First-principles data

With transition-state theory on ωB97M-V//r²SCAN+rVV10, we obtain for BCl3 adsorbed on OH-terminated amorphous HfO<sub>2</sub> (6.7 OH nm⁻²) (lateral cell area: 1.19 nm²) (remark: not checked against measurements; includes a surface proton's move; one patch of a glass that a learned potential made) a Arrhenius activation energy of molecular desorption (250 °C) of 2.16 eV, a log10 of the rate constant of molecular desorption in s⁻¹ (150 °C) of -8.4, a log10 of the rate constant of molecular desorption in s⁻¹ (250 °C) of -3.5, a log10 of the rate constant of molecular desorption in s⁻¹ (350 °C) of -0.2 and a log10 of the rate constant of molecular desorption in s⁻¹ (450 °C) of 2.2.
Calculations on TiCl4 adsorbed on OH-terminated amorphous Al<sub>2</sub>O<sub>3</sub> (7.2 OH nm⁻²) (lateral cell area: 1.11 nm²) with transition-state theory on rev-vdW-DF2//r²SCAN+rVV10 (remark: not checked against measurements; one patch of a glass that a learned potential made; the slab has a lower form) yield a Arrhenius activation energy of molecular desorption (250 °C) of 1.16 eV, a log10 of the rate constant of molecular desorption in s⁻¹ (150 °C) of 4.0, a log10 of the rate constant of molecular desorption in s⁻¹ (250 °C) of 6.6, a log10 of the rate constant of molecular desorption in s⁻¹ (350 °C) of 8.4 and a log10 of the rate constant of molecular desorption in s⁻¹ (450 °C) of 9.7.
Calculations on tricarbonyl(1,3-cyclohexadiene)ruthenium adsorbed on OH-terminated amorphous SiO<sub>2</sub> (4.1 OH nm⁻²) (lateral cell area: 1.45 nm²) with transition-state theory on r²SCAN+rVV10 (remark: not checked against measurements; one patch of a glass that a learned potential made; the slab has a lower form) yield a Arrhenius activation energy of molecular desorption (250 °C) of 0.85 eV, a log10 of the prefactor of molecular desorption in s⁻¹ (250 °C) of 19.0, a log10 of the rate constant of molecular desorption in s⁻¹ (150 °C) of 8.9, a log10 of the rate constant of molecular desorption in s⁻¹ (250 °C) of 10.8, a log10 of the rate constant of molecular desorption in s⁻¹ (350 °C) of 12.1 and a log10 of the rate constant of molecular desorption in s⁻¹ (450 °C) of 13.0.
Calculations on H2O adsorbed on a full inhibitor layer of (dimethylamino)trimethylsilane (bound by SiMe3(NMe2) + H* → SiC3H9* + C2H7N; 2.0 per nm²) on OH/NH-covered β-Si<sub>3</sub>N<sub>4</sub>(0001), with 6.0 OH nm⁻² and 6.0 NH nm⁻² (lateral cell area: 1.50 nm²) with transition-state theory on r²SCAN+rVV10 (remark: this method missed its lab check on layers' densities and losses; the slab has a lower form) yield a Arrhenius activation energy of molecular desorption (250 °C) of 0.33 eV, a log10 of the prefactor of molecular desorption in s⁻¹ (250 °C) of 15.8, a log10 of the rate constant of molecular desorption in s⁻¹ (150 °C) of 11.8, a log10 of the rate constant of molecular desorption in s⁻¹ (250 °C) of 12.6 and a log10 of the rate constant of molecular desorption in s⁻¹ (350 °C) of 13.1.
Calculations on tetrakis(dimethylamido)hafnium adsorbed on a full inhibitor layer of methanesulfonic acid (bound by MeSO3H → CH3SO3* + ½ H2; 6.1 per nm²), less one molecule per cell, on clean (110) surface of tungsten (lateral cell area: 1.48 nm²) with transition-state theory on r²SCAN+rVV10 (remark: not checked against measurements; its electronic state is in doubt; with estimated vibrations) yield a Arrhenius activation energy of molecular desorption (250 °C) of 0.70 eV, a log10 of the prefactor of molecular desorption in s⁻¹ (250 °C) of 19.1, a log10 of the rate constant of molecular desorption in s⁻¹ (150 °C) of 10.8 and a log10 of the rate constant of molecular desorption in s⁻¹ (250 °C) of 12.4.
With transition-state theory on r²SCAN+rVV10, we obtain for (1-ethyl-1,4-cyclohexadiene)(ethylbenzene)ruthenium adsorbed on a full inhibitor layer of ethanol (bound by EtOH → C2H5O* + ½ H2; 5.7 per nm²) on clean (0001) surface of ruthenium (lateral cell area: 1.57 nm²) (remark: not checked against measurements; with estimated vibrations) a Arrhenius activation energy of molecular desorption (250 °C) of 0.65 eV, a log10 of the prefactor of molecular desorption in s⁻¹ (250 °C) of 19.1, a log10 of the rate constant of molecular desorption in s⁻¹ (150 °C) of 11.4 and a log10 of the rate constant of molecular desorption in s⁻¹ (250 °C) of 12.9.
Calculations on bis(tert-butylimido)bis(dimethylamido)molybdenum adsorbed on a full inhibitor layer of trimethoxy(propyl)silane (bound by Si(nPr)(OMe)3 → SiC5H13O2* + CH2O* + ½ H2; 2.0 per nm²), less one molecule per cell, on bare Mo(110) (1.54 nm² cell) with transition-state theory on optB88-vdW//r²SCAN+rVV10 (remark: not checked against measurements; it binds more strongly between the inhibitors; rates may be too high at low temperature; with estimated vibrations) yield a Arrhenius activation energy of molecular desorption (250 °C) of 1.33 eV, a log10 of the rate constant of molecular desorption in s⁻¹ (150 °C) of 3.8, a log10 of the rate constant of molecular desorption in s⁻¹ (250 °C) of 6.9 and a log10 of the rate constant of molecular desorption in s⁻¹ (350 °C) of 8.9.
With transition-state theory on optB88-vdW//r²SCAN+rVV10, we obtain for tricarbonyl(trimethylenemethane)ruthenium adsorbed on a full inhibitor layer of methanesulfonic acid (bound by MeSO3H → CH3SO3* + ½ H2; 5.4 per nm²), less one molecule per cell, on clean (111) surface of copper (lateral cell area: 1.48 nm²) (remark: not checked against measurements; the reference layer relaxed to a lower form; with estimated vibrations) a Arrhenius activation energy of molecular desorption (250 °C) of 0.64 eV, a log10 of the rate constant of molecular desorption in s⁻¹ (150 °C) of 10.0, a log10 of the rate constant of molecular desorption in s⁻¹ (250 °C) of 11.4 and a log10 of the rate constant of molecular desorption in s⁻¹ (350 °C) of 12.4.
Calculations on 2,2,6,6-tetramethyl-3,5-heptanedione (enol) adsorbed on bare TiN(100) (1.78 nm² cell) with transition-state theory on optB88-vdW//r²SCAN+rVV10 (remark: not checked against measurements) yield a Arrhenius activation energy of molecular desorption (250 °C) of 2.13 eV, a log10 of the rate constant of molecular desorption in s⁻¹ (150 °C) of -5.7, a log10 of the rate constant of molecular desorption in s⁻¹ (250 °C) of -0.8, a log10 of the rate constant of molecular desorption in s⁻¹ (350 °C) of 2.5 and a log10 of the rate constant of molecular desorption in s⁻¹ (450 °C) of 4.8.